First-principles data

triclinic NaPb$_{2}$AlF$_{8}$ in P$\bar{1}$, No. 2 by r2SCAN shifted to the HSE06 gap + spin-orbit coupling -> long-wavelength index of refraction 1.61, high-frequency dielectric constant 2.60, 589 nm refractive index 1.64, long-wavelength birefringence 0.049, optical anisotropy Δn (589 nm) 0.053, ν$_{d}$ 37
monoclinic C$_{18}$H$_{18}$OSi in P2$_{1}$, No. 4 by r2SCAN+rVV10 shifted to the HSE06 gap -> long-wavelength index of refraction 1.82, high-frequency dielectric constant 3.31, 589 nm refractive index 1.88, long-wavelength birefringence 0.209, optical anisotropy Δn (589 nm) 0.248, ν$_{d}$ 17
trigonal BiMn$_{2}$O$_{6}$ in P$\bar{3}$1m, No. 162 by r2SCAN+U shifted to the HSE06 gap -> long-wavelength index of refraction 2.96, high-frequency dielectric constant 8.79, 589 nm refractive index 2.99, long-wavelength birefringence 0.161, optical anisotropy Δn (589 nm) 0.098, direct absorption onset at α = 1 μm⁻¹ 1.53 eV
trigonal CsNiScBr$_{6}$ in P312, No. 149 by r2SCAN+U+rVV10 shifted to the HSE06 gap -> long-wavelength index of refraction 1.82, high-frequency dielectric constant 3.30, 589 nm refractive index 1.87, long-wavelength birefringence 0.028, optical anisotropy Δn (589 nm) 0.038, ν$_{d}$ 21
monoclinic TbHoSi$_{2}$O$_{7}$ in C2, No. 5 by r2SCAN shifted to the HSE06 gap -> long-wavelength index of refraction 1.71, high-frequency dielectric constant 2.94, 589 nm refractive index 1.73, long-wavelength birefringence 0.054, optical anisotropy Δn (589 nm) 0.057, ν$_{d}$ 65
tetragonal ThPaSbN$_{2}$ in I4mm, No. 107 by r2SCAN shifted to the HSE06 gap + spin-orbit coupling -> long-wavelength index of refraction 4.37, high-frequency dielectric constant 19.1, 589 nm refractive index 3.94, long-wavelength birefringence 0.907, optical anisotropy Δn (589 nm) 0.267, direct absorption onset at α = 1 μm⁻¹ 0.50 eV
rhombohedral ErPuI$_{6}$ in R$\bar{3}$, No. 148 by r2SCAN+rVV10 shifted to the HSE06 gap -> long-wavelength index of refraction 2.08, high-frequency dielectric constant 4.31, 589 nm refractive index 2.16, long-wavelength birefringence 0.012, optical anisotropy Δn (589 nm) 0.021, direct absorption onset at α = 1 μm⁻¹ 2.81 eV
triclinic FeH$_{2}$C$_{8}$O$_{8}$F$_{12}$ in P$\bar{1}$, No. 2 by r2SCAN+U+rVV10 shifted to the HSE06 gap -> long-wavelength index of refraction 1.50, high-frequency dielectric constant 2.25, 589 nm refractive index 1.52, long-wavelength birefringence 0.080, optical anisotropy Δn (589 nm) 0.089, ν$_{d}$ 37